First-principles data

OH-terminated α-cristobalite SiO₂(101) with 4.9 single Si-OH groups per nm², band of the antisymmetric Ga-O stretch of OH bonded to Ga (one mode per cell) at the reacting site before the step Ga-O-H* + HfCl4 → Ga-O-HfCl3* + HCl (earlier: GaMe3 binds at O-H and loses Me as CH4, then H2O replaces the grafted group's Me with OH, releasing CH4 (twice)), 1.6 nm² surface cell by r2SCAN+rVV10 (remark: such values missed their lab check in r2SCAN+rVV10; less sure, as it couples to atoms that were held) => ν̃_harm 676 1/cm
AlN(101̄0) fully covered with Al–OH and N–H groups (one adsorbate per top-layer Al or N), gain peak (mostly the O-H stretch of hydrogen-bonded OH bonded to Al) in the infrared difference spectrum (after less before, reacting groups only, field normal to the surface, 20 cm-1 line width) of the step O-H* + SiMe3(NMe2) → O-SiMe3* + HNMe2, 0.9 nm² surface cell by r2SCAN+rVV10 (remark: the product may have lower forms) => ν̃_harm 3690 1/cm
clean Ru(0001) surface, band of the C-C stretch of CH bonded to two C, Pt and Ru (mixed with the bend of CH bonded to two C, Pt and Ru; C-C stretch of C bonded to three C and Pt; the higher in wavenumber of 2 such; one mode per cell) at the reacting site after the step Pt(MeCp)Me3 → C9H15Pt* + H* (Pt(MeCp)Me3 dissociates at a C-H bond of the ring's methyl), 1.0 nm² surface cell by GGA-PBEsol (remark: such values missed their lab check in r2SCAN+rVV10; the product may have lower forms) => ν̃_harm 1243 1/cm
clean Mo(110) surface, band of the antisymmetric deformation of CH3 bonded to C (the lower in wavenumber of 2 such; one mode per cell) at the reacting site after the step ZnEt2 → ZnEt* + Et*, 1.1 nm² surface cell by r2SCAN+rVV10 (remark: such values missed their lab check in r2SCAN+rVV10; the product may have lower forms) => ν̃_harm 1341 1/cm, harmonic frequency ω of the deuterated analog (D for H) 958 1/cm
β-Si₃N₄(0001) covered with NH₂ (6.0 nm⁻²) and NH (6.0 nm⁻²), band of the symmetric N-H stretch of NH2 bonded to Si (one mode per cell) at the reacting site after the step N-H* + HfCl4 → N-HfCl3* + HCl, 1.5 nm² surface cell by r2SCAN+rVV10 (remark: such values missed their lab check in r2SCAN+rVV10; the product may have lower forms) => ν̃_harm 3550 1/cm, anharmonic frequency (Morse estimate) 3392 1/cm, harmonic frequency ω of the deuterated analog (D for H) 2568 1/cm
amorphous InGaZnO₄ surface with 6.9 OH groups per nm², band of the Ga-O stretch of OH bonded to Ga (mixed with the bend of OH bonded to two Zn; the lower in wavenumber of 2 such; 2 modes per cell) at the reacting site before the step O-H* + MoO2Cl2 → O-MoO2Cl* + HCl, 1.2 nm² surface cell by GGA-PBEsol (remark: such values missed their lab check in r2SCAN+rVV10; one small patch, and a learned potential made the glass) => intensity-weighted average harmonic wavenumber 615 1/cm
otherwise H-passivated (110) surface of Si, band of the Ge-H stretch of GeH bonded to Ge and two Si (one mode per cell) at the reacting site after the step AsH3(g) → AsH2* + H* (at two bonded surface atoms (bare Ge and bare Ge)), 1.3 nm² surface cell by GGA-PBEsol (remark: the product may have lower forms) => ν̃_harm 1997 1/cm
diamond-cubic germanium (Fd3̄m), defect pair of Si at a substitutional site and B at a substitutional site (Si_Ge–B_Ge), at the measured lattice, charge -1, C3v symmetry, local vibrational mode: the highest of 4, mainly a stretch of Si-B by RPBE => harmonic wavenumber for a supercell of 64 lattice sites with single-k-point sampling 609 1/cm
TiN(111) terminated by a full monolayer of NH on the next-layer N sites, band of the bend of NH bonded to three Ti (9 modes per cell) at the reacting site after the step N-H* + MoO2Cl2 → N-MoO2Cl* + HCl, 0.9 nm² surface cell by GGA-PBEsol (remark: such values missed their lab check in r2SCAN+rVV10; an idealized termination; the product may have lower forms) => intensity-weighted average harmonic wavenumber 660 1/cm
α-quartz GeO2 (P3121), Al on Ge's site next to N on O's site, charge +1, C1 symmetry, local vibrational mode: the 2nd highest of 5 found about its light atoms, in a phonon gap by HSE06 at r2SCAN's lattice (remark: its lab check passed, but had no case like this) => ν_harm 713 1/cm
clean Ir(111) surface, band of the antisymmetric C-H stretch of CH2 bonded to C and Ir (one mode per cell) at the reacting site before the step Et* + H* → C2H6 (earlier: C2H6 dissociates at a bond to H), 1.0 nm² surface cell by rev-vdW-DF2 (remark: such values missed their lab check in r2SCAN+rVV10) => ν̃_harm 2993 1/cm
m-hafnium(IV) oxide, defect pair of a S-for-O substitution and a Ba-for-Hf substitution (S_O–Ba_Hf), charge +4, at a 3-fold site of O, C1 symmetry, local vibrational mode: the 3rd highest of 3, mainly a stretch of O-S by HSE06 at r2SCAN's lattice (remark: its lab check passed, but had no case like this; may lie within the host's longitudinal optical band) => ν_harm 890 1/cm
cubic Y2O3 (Ia-3), interstitial O next to interstitial O, charge -2, C1 symmetry, local vibrational mode: the 3rd highest of 4 by HSE06 at r2SCAN's lattice (remark: its lab check passed, but had no case like this; may lie within the host's longitudinal optical band) => ν_harm 639 1/cm
zinc-blende GaAs (F-43m), Mg on Ga's site next to Si on Ga's site, charge 0, Cs symmetry, local vibrational mode: the 2nd highest of 6 by HSE06 at r2SCAN's lattice => harmonic wavenumber for a supercell of 64 lattice sites with single-k-point sampling 385 1/cm
bare α-Al2O3(0001), band of the antisymmetric Si-C stretch of CH3 bonded to Si (mixed with the rock of CH3 bonded to Si; one mode per cell) at the reacting site after the step SiMe3Cl → SiMe3* + Cl*, 1.4 nm² cell by rev-vdW-DF2 (remark: such values missed their lab check in r2SCAN+rVV10; other bonds also changed, which the equation doesn't show; the product may have lower forms) => ν̃_harm 678 1/cm
2H-WSe2 (P63/mmc), N on Se's site next to a vacancy of Se, 2H polytype, at the measured lattice, charge -1, C1 symmetry, local vibrational mode: the highest of 4 by HSE06 (remark: the ground state's spin is unsure) => ν_harm 613 1/cm